Calculated properties

3C-SiC [F-43m], Al on Si's site next to a vacancy of C, 3C polytype, charge 0, spin 1/2, about Cs symmetry, nucleus: Si with 4 C at 1.88 to 1.90 Å, 3.04 Å from the atom with the most spin by r²SCAN on HSE06 geometries → net spin within the atom's Voronoi cell 0.013 electrons
polar orthorhombic hafnia [Pca21], complex of the O vacancy and a C-for-O substitution, charge +3, spin 1/2, on the O site with 3 Hf at a mean 2.10 Å and the O site with 4 Hf at a mean 2.18 Å, about C1 symmetry, nucleus: Hf with 6 O at 2.02 to 2.18 Å, 2.99 Å from the atom with the most spin by r²SCAN on HSE06 geometries (remark: the electron may be partly the host's own) → net spin within the atom's Voronoi cell 0.030 electrons
diamond cubic silicon [Fd-3m], complex of substitutional Te and substitutional Ge, charge +1, spin 1/2, about C3v symmetry, nucleus: Si with 3 Si at 2.33 to 2.34 Å and 1 Te at 2.64 Å, 4.39 Å from the atom with the most spin, mean of 3 alike by PBEsol on HSE06 geometries (remark: probably depends on the cell's size; sensitive to the k-mesh) → net spin within the atom's Voronoi cell 0.068 electrons
monoclinic zirconium dioxide [P21/c], Pt-for-Zr substitution, charge +2, spin 1, about C1 symmetry, nucleus: O with 3 Zr at 2.05 to 2.20 Å, 2.76 Å from the atom with the most spin by r²SCAN on HSE06 geometries (remark: a lower, rearranged state exists) → net spin within the atom's Voronoi cell 0.055 electrons
α-Al2O3 [R-3c], Mg on Al's site next to Zn on Al's site, charge 0, spin 1, about C1 symmetry, nucleus: Zn with 6 O at 1.92 to 2.24 Å, part of the defect, 2.24 Å from the atom with the most spin by PBEsol on HSE06 geometries → net spin within the atom's Voronoi cell 0.180 electrons
hafnium silicate [I41/amd], complex of a H interstitial and an Y-for-Hf substitution, charge +1, spin 1/2, about C1 symmetry, nucleus: Si with 4 O at 1.60 to 1.68 Å, 1.68 Å from the atom with the most spin by DFT-HSE06 → net spin within the atom's Voronoi cell -0.009 electrons, spin-up minus spin-down s occupation in the atom's PAW sphere -0.003 electrons, integrated p spin density inside the atomic PAW sphere -0.007 electrons, d contribution to the site's PAW-sphere spin magnetisation -0.002 electrons
wurtzite gallium nitride, complex of a Be interstitial and a Mn-for-Ga substitution, charge +1, spin 5/2, about Cs symmetry, nucleus: Mn with 4 N at 1.97 to 2.18 Å and 1 Be at 2.28 Å, part of the defect and with the most spin by DD-PBE0 on HSE06 geometries → net spin within the atom's Voronoi cell 4.474 electrons
HZO [Pc], complex of a W-for-Hf substitution and a C-for-O substitution, polar orthorhombic phase, Hf and Zr in alternate (001) planes, charge +1, spin 1/2, on the O site with 2 Hf and 1 Zr at a mean 2.11 Å, about C1 symmetry, nucleus: W with 1 C at 1.85 Å and 6 O at 1.99 to 2.28 Å, part of the defect, 1.85 Å from the atom with the most spin by DD-PBE0 on HSE06 geometries (remark: this charge is never the stable one) → net spin within the atom's Voronoi cell 0.190 electrons
β-silicon nitride, complex of a Ti-for-Si substitution and a C-for-Si substitution, charge -1, spin 1/2, about Cs symmetry, nucleus: Si with 4 N at 1.73 to 1.74 Å, 4.74 Å from the atom with the most spin by PBEsol on HSE06 geometries → net spin within the atom's Voronoi cell 0.003 electrons